Calculated properties

hybrid DFT (HSE06) run on CaReSiO₅ (C2/c) finished: computed least direct gap = 2.75 eV
DFT (r2SCAN) run on MgB₈H₆ (C2/m) finished: energy of formation = -0.22 eV per atom
r2SCAN+U+rVV10 run on NiPd₂F₆ (P2₁/c) finished: volume = 12.7 Å³ per atom
DFT (r2SCAN) run on InAlSn₃N₄ (P1) finished: energy of formation = -0.28 eV per atom
DFT (r2SCAN) run on ZrNbO₄ (I4₁md) finished: density = 5.54 g/cm³, cohesive energy = 7.09 eV/atom, states at Fermi level = 0.351 per eV per atom
DD-r2SCANH run on Si₆B₇P₇H₃₆ (P2) finished: computed band gap = 8.16 eV
r2SCAN+rVV10 run on zincblende zinc telluride finished: net moment = 0.00 μB per atom
r2SCAN+U run on NbV2O6 (Cmcm) (remark: the magnetic order is undecided) finished: largest atomic moment = 1.19 μB, magnetisation = 0.00 T, lead of parallel spins over the best other order = -1 meV per magnetic atom
DFT (r2SCAN) run on ZnVO₂ (R-3m) finished: largest atomic moment = 2.13 μB, magnetisation = 0.00 T, lead of parallel spins over the best other order = -279 meV per magnetic atom
r2SCAN+rVV10 run on Tl₂OsCOBr₂F₃ (P2₁/c) finished: net moment = 0.00 μB per atom
DFT (r2SCAN) run on CsSiNH₄F₁₄ (P1) finished: volume = 13.7 Å³ per atom
DFT (r2SCAN) run on lanthanum niobate (P3₁21) finished: net moment = 0.00 μB per atom